- Rh [Fm3̄m], Nᵢ, under 1 bar of N2, if no compound forms: r2SCAN meta-GGA (remark: this method missed its lab check on heats of solution) log₁₀ ceq (dissolved N atoms per host atom, T = 100 °C) -27.9, log₁₀ ceq (dissolved N atoms per host atom, T = 400 °C) -17.4, log₁₀ ceq (dissolved N atoms per host atom, T = 800 °C) -12.5
- Hf [P63/mmc], N trapped at a vacancy, vacancies in equilibrium, under 1 bar of N2, if no compound forms: r2SCAN+rVV10 on rescaled r2SCAN geometries (remark: not checked against measurements; a site further from the vacancy may bind it more; beyond the dilute limit, so only a formal value) log₁₀ ceq (dissolved N atoms per host atom, T = 100 °C) 13.7, log₁₀ ceq (dissolved N atoms per host atom, T = 400 °C) 6.0, log₁₀ ceq (dissolved N atoms per host atom, T = 800 °C) 2.5